Computed values

CuCr2O7 [P1] | r2SCAN+U | density: 3.47 g/cc
PtAcSb [P2₁3] | DFT-r2SCAN | density: 10.33 g/cc | E_hull (compound itself excluded from the hull): 112 meV atom⁻¹ | atomization energy per atom: 5.13 eV/atom
Cu₄SrBaO₄ [I4̄m2] | DFT-r2SCAN | density: 5.79 g/cc | atomization energy per atom: 4.58 eV/atom
Cr₂NiSiO₆ [P1̄] | r2SCAN+U | density: 4.80 g/cc | E_hull (compound itself excluded from the hull): 81 meV atom⁻¹
CrVP [P4/nmm] | DFT-PBE | density: 6.04 g/cc | E_hull (compound itself excluded from the hull): 25 meV atom⁻¹ | atomization energy per atom: 4.95 eV/atom | DOS at EF: 0.70 per eV per atom
NiSc₄As [P2₁/m] | DFT-r2SCAN | density: 4.44 g/cc | E_hull (compound itself excluded from the hull): 16 meV atom⁻¹ | atomization energy per atom: 4.64 eV/atom | DOS at EF: 0.65 per eV per atom
InTi₃ [Pm3̄m] | DFT-PBE | density: 5.93 g/cc | E_hull (compound itself excluded from the hull): 10 meV atom⁻¹ | atomization energy per atom: 4.66 eV/atom | DOS at EF: 1.01 per eV per atom
LuGdSeS [R3m] | DFT-r2SCAN | density: 8.37 g/cc | E_hull (compound itself excluded from the hull): -2 meV atom⁻¹ | atomization energy per atom: 5.51 eV/atom | DOS at EF: 0.33 per eV per atom
OsNa₆O₆ [R3̄] | DFT-r2SCAN | density: 4.26 g/cc | E_hull (compound itself excluded from the hull): 0 meV atom⁻¹ | atomization energy per atom: 3.99 eV/atom
BiAgFr₂ [Cmcm] | r2SCAN+rVV10 | density: 7.14 g/cc | E_hull (compound itself excluded from the hull): -6 meV atom⁻¹
MnCuSb [P4/nmm] | DFT-PBE | density: 8.20 g/cc | E_hull (compound itself excluded from the hull): 30 meV atom⁻¹ | atomization energy per atom: 3.35 eV/atom | DOS at EF: 0.48 per eV per atom
Pt3Bi2Se2 [I213] | DFT-r2SCAN | density: 12.09 g/cc | E_hull (compound itself excluded from the hull): 22 meV atom⁻¹ | atomization energy per atom: 4.15 eV/atom | DOS at EF: 0.22 per eV per atom